According to DFT (r2SCAN), interstitial H in ZnTi6N4 in Cmcm has a H binding energy (one added atom) of 0.46 eV, a V(host + one H atom) − V(host) of 1.4 Å³ and a ΔM_tot of the cell on adding one H atom of 0.00 μB. At the DFT (r2SCAN) level, H at an interstitial site in Sn6Ru3Ba in Cmcm shows a H binding energy (one added atom) of -0.05 eV, a V(host + one H atom) − V(host) of 5.2 Å³ and a ΔM_tot of the cell on adding one H atom of 0.00 μB. According to DFT (r2SCAN), H at an interstitial site in TaScN2 in P63/mmc has a H binding energy (one added atom) of -1.53 eV, a V(host + one H atom) − V(host) of 2.8 Å³ and a ΔM_tot of the cell on adding one H atom of 0.00 μB. At the r²SCAN+rVV10 level, H at an interstitial site in ZnMg2Te3 in Cc shows a H binding energy (one added atom) of -1.86 eV, a V(host + one H atom) − V(host) of 1.6 Å³ and a ΔM_tot of the cell on adding one H atom of 1 μB.